free-standing (011) slab of polar orthorhombic (Pca21) ZrO2 with 8 cation layers, polar axis c, with 1 HCl taken up on each face per 38 Å² cell by r2SCAN+rVV10 (remark: not checked against measurements; it may have no barrier to the lower form; only metastable) -> mean cation Bader charge in cation layer 7 (counted from the polarization's positive face) 2.67 e, mean cation Bader charge in cation layer 8 (counted from the polarization's positive face) 2.64 e
a free-standing (011) film of 8 cation layers cut from monoclinic (P21/c) Hf0.5Zr0.5O2, Hf and Zr in alternate planes, with 3 × (O replaced by NH) on each face per 38 Å² cell by r2SCAN+rVV10 (remark: not checked against measurements; sensitive to the arrangement of H) -> mean cation Bader charge in cation layer 7 (counted from the face with the higher vacuum level) 2.59 e, mean cation Bader charge in cation layer 8 (counted from the face with the higher vacuum level) 2.52 e